Formula	Symmetry	Case	Theory	Remark	Result
ScPtZn	Cmcm	r2SCAN structure, axes a < c < b	r2SCAN + Boltzmann transport with a constant mean free path	this method missed its lab check; the bands' parts of the mean Hall coefficient nearly cancel, so unequal scattering could change even its sign	apparent carrier density from the size of the mean Hall coefficient at 295 K 27.9 ×10²² cm⁻³; Hall mobility at 295 K per nm of mean free path 0.168 cm²/(V s)
amorphous Ga2O3	-	Ga atom (neighbours O at 1.85, 1.89, 1.91 and 2.28 Å; H at 1.59 Å; nearest metal Ga at 2.91 Å; 1.59 Å from the defect) at an O vacancy holding one H (charge +1; as H on metal; the missing O was bonded to 3 Ga; nearest metals Ga at 1.8 Å, Ga at 2.0 Å, Ga at 2.3 Å, Ga at 3.1 Å and Ga at 3.2 Å)	HSE06 on r2SCAN geometries	such values missed their lab check; a learned potential made the glass	quadrupole coupling C_Q of ⁷¹Ga -20.0 MHz; field-gradient asymmetry η 0.19
the gas-phase dissociation Ge(SiH3)2⁻ → Ge(SiH3) + SiH3⁻	-	-	ωB97M-V//ωB97X-D3(BJ)	not checked against measurements	dissociation energy at 0 K 2.98 eV
W(110) (clean surface)	-	reaction HfCl4 → HfCl3* + Cl* at a full inhibitor layer of ethanol (bound by EtOH → C2H5O* + ½ H2; 6.7 per nm²), less one molecule per cell,, 1.48 nm² surface unit cell, gas-phase pressure of 10 Pa	transition-state theory on r2SCAN+rVV10	not checked against measurements; from a constrained structure, not a true saddle; the inhibitors move aside, over an unknown barrier; the reference layer relaxed to a lower form; the top may be a constrained point on the way into the layer; with estimated vibrations	log10 of the net rate per site in s⁻¹, ignoring competing reactions (150 °C) -2.0; log10 of the net rate per site in s⁻¹, ignoring competing reactions (250 °C) -1.7; log10 of the net rate per site in s⁻¹, ignoring competing reactions (350 °C) -1.5